Crystal & Symmetry & Case & Method & Remark & Result \\
\hline
lacunar spinel GaSe8Ta4 & - & neutral Se vacancy (V_Se) (3-fold site), 26-site supercell & DFT (PBE) & - & density of states N(E) averaged over approximately E_F ± 0.4 eV 0.359 states/eV per atom \\
zirconium nitride (ZrN) & Immm, #71 & - & WC & - & density of states N(E) averaged over approximately E_F ± 0.4 eV 0.333 states/eV per atom \\
GePdPtSi & Pmn2_1, #31 & - & DFT (PBEsol) & - & density of states N(E) averaged over approximately E_F ± 0.4 eV 0.258 states/eV per atom; enthalpy of mixing ΔH_mix from the Pmn21 end members Pt2GeSi and Pd2GeSi -6.261 meV/atom \\
cobalt nickel silicide (CoNi3Si8) & Cmmm, #65 & - & DFT (PBEsol) & - & density of states N(E) averaged over approximately E_F ± 0.4 eV 0.208 states/eV per atom \\
IrRuNi2Cu4Al8 & Immm & - & rSCAN & - & density of states N(E) averaged over approximately E_F ± 0.4 eV 0.349 states/eV per atom \\
HfNbO8TaTi & Cmm2, #35 & - & DFT (PBE) & - & density of states N(E) averaged over approximately E_F ± 0.4 eV 0.420 states/eV per atom; spin polarization near the Fermi level 61.71 %; highest spin moment of any atom 0.585 Bohr magnetons; enthalpy of mixing ΔH_mix from the Cmm2 end members HfNb2TiO8 and HfTa2TiO8 -2.062 meV/atom \\
Pt5ZnP & P4/mmm & - & DFT (PBEsol) & doubtful & density of states N(E) averaged over approximately E_F ± 0.4 eV 0.409 states/eV per atom \\
ordered Ta0.5Nb0.5C & P-6m2, #187 & - & DFT-LDA & - & density of states N(E) averaged over approximately E_F ± 0.4 eV 0.428 states/eV per atom \\
MoCoAl10 intermetallic & R-3, #148 & Zn replacing Al (Zn_Al) (next to 9 Al and 3 Co), Zn doping level: 10% & r2SCAN meta-GGA & - & density of states N(E) averaged over approximately E_F ± 0.4 eV 0.325 states/eV per atom \\
titanium vanadium oxide (TiVO4) & P-42_1m, #113 & - & DFT (PBE) & - & density of states N(E) averaged over approximately E_F ± 0.4 eV 0.396 states/eV per atom; spin polarization near the Fermi level 89.57 %; highest spin moment of any atom 0.962 Bohr magnetons \\
tetragonal YBa2Cu3O6 & P4/mmm & - & DFT (PBEsol) & - & density of states N(E) averaged over approximately E_F ± 0.4 eV 0.240 states/eV per atom \\
ZrOs2 & P63/mmc & neutral Zr vacancy, 36-atom cell & r2SCAN meta-GGA & - & density of states N(E) averaged over approximately E_F ± 0.4 eV 0.889 states/eV per atom \\
Al5BN4P2 & P3m1, #156 & S replacing P (S_P) (3-fold site), 1 of 8 replaced & DFT-LDA & - & density of states N(E) averaged over approximately E_F ± 0.4 eV 0.161 states/eV per atom \\
LiPdGa2 intermetallic & Fm-3m, #225 & Co replacing Pd (Co_Pd), 1 of 8 replaced & r2SCAN meta-GGA & - & density of states N(E) averaged over approximately E_F ± 0.4 eV 0.256 states/eV per atom \\
Te & Pm-3m, #221 & - & DFT (PBEsol) & - & density of states N(E) averaged over approximately E_F ± 0.4 eV 0.574 states/eV per atom \\
NbSSe & R3m, #160 & P replacing S (P_S), P doping level: 25% & DFT (PBE) & - & density of states N(E) averaged over approximately E_F ± 0.4 eV 0.599 states/eV per atom \\
C2CuN2S2 & P-1, #2 & - & revPBE+D3(BJ) & - & density of states N(E) averaged over approximately E_F ± 0.4 eV 0.264 states/eV per atom \\
GeSSe & P-3m1, #164 & neutral S-on-Ge antisite (S_Ge) (next to 6 Se), 54-site supercell & PBE+D3(BJ) & - & density of states N(E) averaged over approximately E_F ± 0.4 eV 0.203 states/eV per atom \\
Pt2CuAl2 intermetallic & P3m1, #156 & - & DFT (PBE) & - & density of states N(E) averaged over approximately E_F ± 0.4 eV 0.419 states/eV per atom \\
CaF2-type CoSi2 & - & neutral Co interstitial (Co_i), 24-site supercell & DFT-LDA & - & density of states N(E) averaged over approximately E_F ± 0.4 eV 0.348 states/eV per atom \\
niobium titanium oxide (NbTi3O8) & Cmmm, #65 & neutral O vacancy (V_O) (site 2 of 3), 24-site supercell & DFT-LDA & - & density of states N(E) averaged over approximately E_F ± 0.4 eV 0.506 states/eV per atom \\
Ti3Nb2Ru5 intermetallic & P2/m, #10 & - & rSCAN & - & density of states N(E) averaged over approximately E_F ± 0.4 eV 0.764 states/eV per atom \\
CGe3Si2 & P3m1, #156 & Sb replacing Si (Sb_Si) (site 1 of 2), 1 of 8 replaced & AM05 & - & density of states N(E) averaged over approximately E_F ± 0.4 eV 0.173 states/eV per atom \\
C2Hf3N3Nb2 & Imm2, #44 & - & r²SCAN+rVV10 & - & density of states N(E) averaged over approximately E_F ± 0.4 eV 0.363 states/eV per atom \\